Simulation summary

Sr2NiWO6 [I4/m] was studied in mBJ, where its magnetic moment per atom equals 0.20 μ_B/atom.